Computed values

According to r2SCAN, titanium incorporated on the silicon sublattice paired with the carbon vacancy in 4H-SiC (hk configuration, C(h) and Si(k) sites, total magnetic moment 0 μ_B for q = +2 and 1 μ_B for q = +1) (remark: such energies were too low in their lab check) has an Eem^vert (e⁻ capture, initial q = +2) of 1.71 eV, a vertical optical ionization energy, electron to the conduction band, initial charge state +1 of 2.52 eV, a vertical emission energy for radiative capture of a hole by the defect in charge state +1 of 0.09 eV and a vertical optical ionization energy, hole to the valence band, initial charge state +2 of 0.90 eV. At the HSE06 level, tin incorporated on the hafnium sublattice paired with the oxygen vacancy in monoclinic HfO₂ in P2₁/c (on O bonded to 3 Hf at 2.08 Å on average, magnetization 1 μB per cell at charge +1 and 0 μB per cell at charge 0) (remark: one charge is never the lowest (negative U); such energies were too low in their lab check) shows an Eem^vert (e⁻ capture, initial q = +1) of 1.61 eV and a vertical optical ionization energy, electron to the conduction band, initial charge state 0 of 4.34 eV. At the DD-r2SCAN level, substitutional manganese in c-Si (spin magnetic moments of 2 and 3 μB in charge states +1 and 0, respectively) (remark: may be a broken-symmetry spin state; such values missed their lab check) shows an Eem^vert (e⁻ capture, initial q = +1) of 0.78 eV, a vertical optical ionization energy, electron to the conduction band, initial charge state 0 of 0.98 eV, a vertical emission energy for radiative capture of a hole by the defect in charge state 0 of 0.17 eV and a vertical optical ionization energy, hole to the valence band, initial charge state +1 of 0.37 eV. According to HISS, osmium incorporated on the silicon sublattice in beta-Si₃N₄ (spin magnetic moments of 2 and 1 μB in charge states +2 and +1, respectively) (remark: the spin is unsure; such values missed their lab check) has an Eem^vert (e⁻ capture, initial q = +2) of 5.60 eV and a vertical optical ionization energy, hole to the valence band, initial charge state +2 of 1.02 eV. According to HSE06, scandium incorporated on the gallium sublattice paired with the gallium vacancy in wurtzite GaN in P6₃mc (spin magnetic moments of 3 and 2 μB in charge states 0 and -1, respectively) (remark: the spin is unsure; such energies were too low in their lab check) has an Eem^vert (e⁻ capture, initial q = 0) of 1.35 eV, a vertical optical ionization energy, electron to the conduction band, initial charge state -1 of 2.40 eV, a vertical emission energy for radiative capture of a hole by the defect in charge state -1 of 0.81 eV and a vertical optical ionization energy, hole to the valence band, initial charge state 0 of 1.86 eV.